## Ir4Sr7O19 [P-1]
r2SCAN meta-GGA results
mean atoms-in-molecules (AIM) basin volume for Sr: 15.8 Å³
mean atoms-in-molecules (AIM) basin volume for Ir: 10.5 Å³
mean atoms-in-molecules (AIM) basin volume for O: 12.6 Å³

## CuPt3Ni12 [P4/mmm]
r2SCAN meta-GGA results
mean atoms-in-molecules (AIM) basin volume for Ni: 10.4 Å³
mean atoms-in-molecules (AIM) basin volume for Pt: 16.5 Å³
mean atoms-in-molecules (AIM) basin volume for Cu: 10.7 Å³

## Ni4Ge3As9 [Cm]
r2SCAN meta-GGA results
mean atoms-in-molecules (AIM) basin volume for Ni: 12.3 Å³
mean atoms-in-molecules (AIM) basin volume for Ge: 18.5 Å³
mean atoms-in-molecules (AIM) basin volume for As: 19.9 Å³

## SnMgTl2O6 [R3]
r2SCAN meta-GGA results
mean atoms-in-molecules (AIM) basin volume for Tl: 16.0 Å³
mean atoms-in-molecules (AIM) basin volume for Mg: 4.7 Å³
mean atoms-in-molecules (AIM) basin volume for Sn: 9.9 Å³
mean atoms-in-molecules (AIM) basin volume for O: 13.0 Å³

## VSbO4 [Pnna]
r2SCAN meta-GGA results
mean atoms-in-molecules (AIM) basin volume for V: 6.5 Å³
mean atoms-in-molecules (AIM) basin volume for Sb: 17.7 Å³
mean atoms-in-molecules (AIM) basin volume for O: 12.7 Å³

## Al7GaN8 [Cm]
r2SCAN meta-GGA results
mean atoms-in-molecules (AIM) basin volume for Ga: 8.9 Å³
mean atoms-in-molecules (AIM) basin volume for Al: 3.8 Å³
mean atoms-in-molecules (AIM) basin volume for N: 16.6 Å³

## SnZn4Ni15 [P4/mmm]
r2SCAN meta-GGA results
mean atoms-in-molecules (AIM) basin volume for Ni: 11.4 Å³
mean atoms-in-molecules (AIM) basin volume for Zn: 10.5 Å³
mean atoms-in-molecules (AIM) basin volume for Sn: 14.4 Å³

## CrMn2GeSe6 [R3]
r2SCAN meta-GGA results
mean atoms-in-molecules (AIM) basin volume for Mn: 11.3 Å³
mean atoms-in-molecules (AIM) basin volume for Cr: 11.0 Å³
mean atoms-in-molecules (AIM) basin volume for Ge: 16.0 Å³
mean atoms-in-molecules (AIM) basin volume for Se: 27.2 Å³

## CaMg6 [Pnma]
r2SCAN meta-GGA results
mean atoms-in-molecules (AIM) basin volume for Ca: 17.9 Å³
mean atoms-in-molecules (AIM) basin volume for Mg: 20.2 Å³

## La3InGe [Fmmm]
r2SCAN meta-GGA results
mean atoms-in-molecules (AIM) basin volume for La: 27.0 Å³
mean atoms-in-molecules (AIM) basin volume for In: 37.6 Å³
mean atoms-in-molecules (AIM) basin volume for Ge: 32.6 Å³

## Rb2Lu2Te6O16 [P-1]
r2SCAN meta-GGA results
mean atoms-in-molecules (AIM) basin volume for Rb: 28.4 Å³
mean atoms-in-molecules (AIM) basin volume for Lu: 12.0 Å³
mean atoms-in-molecules (AIM) basin volume for Te: 19.3 Å³
mean atoms-in-molecules (AIM) basin volume for O: 17.1 Å³

## Al2NiZr [R-3m]
r2SCAN meta-GGA results
mean atoms-in-molecules (AIM) basin volume for Zr: 16.0 Å³
mean atoms-in-molecules (AIM) basin volume for Ni: 22.0 Å³
mean atoms-in-molecules (AIM) basin volume for Al: 12.1 Å³

## BiFrO3 [R-3]
r2SCAN meta-GGA results
mean atoms-in-molecules (AIM) basin volume for Fr: 39.3 Å³
mean atoms-in-molecules (AIM) basin volume for Bi: 13.8 Å³
mean atoms-in-molecules (AIM) basin volume for O: 17.3 Å³

## C8H20N14Ni [P-1]
r²SCAN+rVV10 results
mean atoms-in-molecules (AIM) basin volume for Ni: 9.3 Å³
mean atoms-in-molecules (AIM) basin volume for C: 7.2 Å³
mean atoms-in-molecules (AIM) basin volume for N: 12.5 Å³
mean atoms-in-molecules (AIM) basin volume for H: 5.0 Å³

## Al2Au3PdZr2 [P3m1]
r2SCAN meta-GGA results
mean atoms-in-molecules (AIM) basin volume for Zr: 14.3 Å³
mean atoms-in-molecules (AIM) basin volume for Pd: 22.1 Å³
mean atoms-in-molecules (AIM) basin volume for Au: 25.4 Å³
mean atoms-in-molecules (AIM) basin volume for Al: 9.0 Å³

## RuBi2YO8 [Cmmm]
r2SCAN meta-GGA results
mean atoms-in-molecules (AIM) basin volume for Y: 12.8 Å³
mean atoms-in-molecules (AIM) basin volume for Bi: 15.0 Å³
mean atoms-in-molecules (AIM) basin volume for Ru: 10.3 Å³
mean atoms-in-molecules (AIM) basin volume for O: 14.1 Å³

## Pa(SeO3)2F [C2/c]
r2SCAN meta-GGA results
mean atoms-in-molecules (AIM) basin volume for Pa: 15.3 Å³
mean atoms-in-molecules (AIM) basin volume for Se: 16.1 Å³
mean atoms-in-molecules (AIM) basin volume for O: 16.3 Å³
mean atoms-in-molecules (AIM) basin volume for F: 15.6 Å³

## Mg6Pt2Ag [P-3m1]
r2SCAN meta-GGA results
mean atoms-in-molecules (AIM) basin volume for Mg: 6.6 Å³
mean atoms-in-molecules (AIM) basin volume for Pt: 45.8 Å³
mean atoms-in-molecules (AIM) basin volume for Ag: 26.9 Å³

## PdGaSb [F-43m]
r2SCAN meta-GGA results
mean atoms-in-molecules (AIM) basin volume for Pd: 19.8 Å³
mean atoms-in-molecules (AIM) basin volume for Ga: 16.8 Å³
mean atoms-in-molecules (AIM) basin volume for Sb: 24.7 Å³

## acetic acid (C2H4O2) [Pna21]
r²SCAN+rVV10 results
mean atoms-in-molecules (AIM) basin volume for C: 7.6 Å³
mean atoms-in-molecules (AIM) basin volume for H: 5.0 Å³
mean atoms-in-molecules (AIM) basin volume for O: 17.1 Å³

## Ir2Ca3Ge3 [Cmcm]
r2SCAN meta-GGA results
mean atoms-in-molecules (AIM) basin volume for Ca: 13.9 Å³
mean atoms-in-molecules (AIM) basin volume for Ir: 27.4 Å³
mean atoms-in-molecules (AIM) basin volume for Ge: 23.8 Å³

## InV4Se8 [F-43m]
r2SCAN meta-GGA results
mean atoms-in-molecules (AIM) basin volume for In: 20.3 Å³
mean atoms-in-molecules (AIM) basin volume for V: 10.6 Å³
mean atoms-in-molecules (AIM) basin volume for Se: 28.4 Å³

## Pd3Ti2Sb [C2/m]
r2SCAN meta-GGA results
mean atoms-in-molecules (AIM) basin volume for Ti: 10.7 Å³
mean atoms-in-molecules (AIM) basin volume for Pd: 18.7 Å³
mean atoms-in-molecules (AIM) basin volume for Sb: 20.7 Å³

## C17H16Cl3N3O [P-1]
r²SCAN+rVV10 results
mean atoms-in-molecules (AIM) basin volume for C: 10.0 Å³
mean atoms-in-molecules (AIM) basin volume for H: 6.2 Å³
mean atoms-in-molecules (AIM) basin volume for O: 14.4 Å³
mean atoms-in-molecules (AIM) basin volume for N: 12.8 Å³
mean atoms-in-molecules (AIM) basin volume for Cl: 30.8 Å³

## SnCrCuTe4 [Imma]
r²SCAN+rVV10 results
mean atoms-in-molecules (AIM) basin volume for Cu: 17.4 Å³
mean atoms-in-molecules (AIM) basin volume for Cr: 12.5 Å³
mean atoms-in-molecules (AIM) basin volume for Sn: 20.4 Å³
mean atoms-in-molecules (AIM) basin volume for Te: 35.3 Å³

## CH3LiO3 [Pna21]
r²SCAN+rVV10 results
mean atoms-in-molecules (AIM) basin volume for Li: 3.0 Å³
mean atoms-in-molecules (AIM) basin volume for H: 3.4 Å³
mean atoms-in-molecules (AIM) basin volume for C: 6.3 Å³
mean atoms-in-molecules (AIM) basin volume for O: 17.9 Å³

## Y11Lu5O24 [P1]
r2SCAN meta-GGA results
mean atoms-in-molecules (AIM) basin volume for Lu: 12.5 Å³
mean atoms-in-molecules (AIM) basin volume for Y: 12.8 Å³
mean atoms-in-molecules (AIM) basin volume for O: 15.8 Å³

## Y4P2Se [R-3m]
r²SCAN+rVV10 results
mean atoms-in-molecules (AIM) basin volume for Y: 20.8 Å³
mean atoms-in-molecules (AIM) basin volume for P: 30.9 Å³
mean atoms-in-molecules (AIM) basin volume for Se: 31.2 Å³

## Mn6O11F [C2]
r²SCAN+U results
mean atoms-in-molecules (AIM) basin volume for Mn: 6.8 Å³
mean atoms-in-molecules (AIM) basin volume for O: 10.9 Å³
mean atoms-in-molecules (AIM) basin volume for F: 10.4 Å³

## NaGd(SO4)2·H2O [P3221]
r2SCAN meta-GGA results
mean atoms-in-molecules (AIM) basin volume for Na: 8.7 Å³
mean atoms-in-molecules (AIM) basin volume for Gd: 13.8 Å³
mean atoms-in-molecules (AIM) basin volume for H: 2.2 Å³
mean atoms-in-molecules (AIM) basin volume for S: 3.4 Å³
mean atoms-in-molecules (AIM) basin volume for O: 15.4 Å³

## Ti8S3 [C2/m]
r2SCAN meta-GGA results
mean atoms-in-molecules (AIM) basin volume for Ti: 13.7 Å³
mean atoms-in-molecules (AIM) basin volume for S: 19.1 Å³

## In8Ga [I4/mmm]
r2SCAN meta-GGA results
mean atoms-in-molecules (AIM) basin volume for In: 25.6 Å³
mean atoms-in-molecules (AIM) basin volume for Ga: 22.9 Å³